Computed values

According to r2SCAN meta-GGA, a (100) slab of HfZr2C2 (space group Fddd, no. 70) has a work function Φ of 3.44 eV.